First-principles data

| formula | space group | system | method | remark | surface energy per unit area [J/m^2] | expt. |
|---|---|---|---|---|---|---|
| GeSiCSn(11$\bar{2}$0) surface | P3m1 | film 5.6 angstroms in thickness | MACE-MPA-0 (machine-learned potential) | - | 0.97 | - |
| wurtzite zinc oxide(10$\bar{1}$0) surface | P6$_3$mc | film 5.6 angstroms in thickness | RPBE+D3 | doubtful: it includes the strain energy of another functional's geometry | 1.15 | - |
| zinc blende aluminum antimonide(110) surface | - | film 6.5 angstroms in thickness | PBE+D3 | doubtful: it includes the strain energy of another functional's geometry | 0.76 | - |
| C14 HfAl$_2$(10$\bar{1}$0) surface | - | film 13.6 angstroms in thickness | DFT-PBE | - | 1.68 | - |
| rock salt tantalum carbide(001) surface | - | film 11.2 angstroms in thickness | DFT-r2SCAN | - | 1.64 | TaC (phase not stated): mean surface energy 1.29 J/m² (1373 K) |
| fcc Ca | Fm-3m | (110) surface, 17.4 Å film | MEAM (force field) | - | 0.47 | - |
| Fe4Co | C2/m | (100) surface, 3.5 Å film | DFT-PBEsol | doubtful | 3.50 | - |
| gallium(III) sulfide (Ga$_2$S$_3$) | Imm2 | (100) surface, film 3.6 angstroms in thickness | DFT (LDA) | - | 0.52 | - |
| TiMg(110) surface | Pm$\bar{3}$m | film 7.1 angstroms in thickness | EAM (force field) | - | 0.95 | - |
| zirconium silicate (ZrSiO$_4$) | I4$_1$/amd | (110) surface, film 4.7 angstroms in thickness | MACE-MPA-0+D3(BJ) (machine-learned potential) | - | 1.46 | - |
| L10 NiFe(110) surface | P4/mmm | film 5.2 angstroms in thickness | EAM (force field) | - | 1.70 | - |
| hcp cadmium(0001) surface | P6$_3$/mmc | film 7.9 angstroms in thickness | SevenNet-0 (machine-learned potential) | - | 0.30 | Cd (phase not stated): mean surface energy 0.67 J/m² (573 K) |
| beta-MoB | Cmcm | (001) surface, 6.1 Å film | DFT-PBEsol | - | 3.80 | - |
| Cd4HgTe5 | I-4 | (100) surface, 15.4 Å film | DFT-PBEsol | - | 0.48 | - |
| CoNiB$_2$(010) surface | Amm2 | film 7.3 angstroms in thickness | DFT-PBE | - | 2.74 | - |
| ordered Ge$_{0.25}$Si$_{0.75}$C(010) surface | Cm | film 7.1 angstroms in thickness | DFT-PBE | - | 0.93 | - |
| HfTa$_2$C$_3$(110) surface | I4/mmm | film 9.0 angstroms in thickness | DFT-PBE | doubtful: it includes the strain energy of another functional's geometry | 1.53 | - |
| ordered AlP$_{0.4}$As$_{0.4}$Sb$_{0.2}$(010) surface | Imm2 | film 4.0 angstroms in thickness | DFT-r2SCAN | - | 0.68 | - |
| Al$_2$NP(11$\bar{2}$0) surface | P3m1 | film 8.7 angstroms in thickness | revPBE | doubtful: it includes the strain energy of another functional's geometry | 0.19 | - |
| AuIn$_2$Sn$_2$(001) surface | C2/m | film 19.1 angstroms in thickness | PET-OMAD-S (machine-learned potential) | - | 0.39 | - |
| ordered Mg$_2$Si$_{0.5}$Ge$_{0.5}$(11$\bar{2}$0) surface | R$\bar{3}$m | film 6.8 angstroms in thickness | DFT-PBE | - | 0.83 | - |
| HfTiCSi | Pmn21 | (100) surface, 7.6 Å film | DFT-r2SCAN | doubtful: it includes the strain energy of another functional's geometry | 1.82 | - |
| hafnium monosilicide (HfSi) | P6$_3$/mmc | (10$\bar{1}$0) surface, film 12.9 angstroms in thickness | DFT-PBE | - | 1.34 | - |
| β-BaZn$_2$As$_2$(101) surface | I4/mmm | film 11.7 angstroms in thickness | PBE+D3(BJ) | doubtful: it includes the strain energy of another functional's geometry | 0.85 | - |
| ordered Ge$_{0.5}$Si$_{0.5}$O$_2$(100) surface | Pmn2$_1$ | film 8.3 angstroms in thickness | DFT (LDA) | - | 2.53 | - |
| CdHgZn3S5 | R3m | (11-20) surface, 3.9 Å film | DFT-PBEsol | - | 0.30 | - |
| Ga$_3$Sb$_2$P(010) surface | Imm2 | film 18.7 angstroms in thickness | PBE+D3(BJ) | - | 0.68 | - |
| alpha-cristobalite SiO2 | P41212 | (100) surface, 10.2 Å film | rigid-ion Morse (force field) | - | 2.15 | SiO2 (amorphous, fused silica): mean surface energy 0.3 J/m² (approximate, solid-vapour) |
| FeCoNi$_2$(110) surface | P4mm | film 3.5 angstroms in thickness | MEAM (force field) | - | 2.01 | - |
| Co$_2$PtAl(100) surface | I4/mmm | film 5.5 angstroms in thickness | PET-OMat-S (machine-learned potential) | - | 2.06 | - |
| ScZnAlO4 | R3m | (11-20) surface, 4.8 Å film | DFT-r2SCAN | - | 1.50 | - |
| rutile titanium dioxide(100) surface | - | film 4.6 angstroms in thickness | r2SCAN+rVV10 | doubtful: it includes the strain energy of another functional's geometry | 1.13 | TiO2 (rutile, P42/mnm): mean surface energy 2.2 J/m² (anhydrous surface) |